With HSE06, we obtain for K2TeSe3 (P21/c) a calculated E_g of 2.55 eV.

With Boltzmann equation in PET-MAD, on a structure that the potential relaxed and DFT didn't, we obtain for stannite CuZn2GaSe4 (I-42m) (temperature: 300) a relative coherence contribution to the lattice thermal conductivity at 300 K (BTE, machine-learned potential) of 1.72 %, a fraction of the scattering of heat-carrying phonons arising from four-phonon (4ph) processes at 300 K in a Boltzmann transport calculation with a machine learning interatomic potential (MLIP) of 15.0 %, a phonon mean free path at 50% cumulative lattice thermal conductivity at 300 K (BTE, machine-learning potential) of 147.2 nm, an aa component of the lattice thermal conductivity tensor at 300 K (phonon Boltzmann equation, ML interatomic potential) of 8.01 W/m-K, a b-axis lattice thermal conductivity at 300 K (machine-learned interatomic potential, phonon BTE) of 8.01 W/m-K and a κ_ph ∥ c (300 K, BTE, ML potential) of 8.26 W/m-K.

Calculations on Zn2Cu4Dy(321) (I4/mmm, tetragonal) with r2SCAN yield a surface energy per unit area of 1.50 J/m².

Calculations on Ni6MnGe (P4/mmm, tetragonal) with r2SCAN yield a magnetic moment of 0.81 μB per atom.

Calculations on GaBe2CuSe4 (I-4, tetragonal) with r²SCAN with independent particles and HSE06's gap, at long wavelengths yield a Δn(ω→0) in the IPA of 0.001 and a static refractive index in the independent-particle approximation of 2.53.

Calculations on kesterite-type ZnAg2GeS4 with r²SCAN, of the electrons alone, at long wavelengths yield a birefringence Δn of 0.053 and a refractive index of 2.545.

Calculations on SnAl2Ga3Y3O14 (P321, trigonal) with r2SCAN yield a magnetic moment of 0.00 μB per atom.

With r2SCAN, we obtain for A15 AuZr3(310) (Pm-3n, cubic) a surface energy per unit area of 1.94 J/m².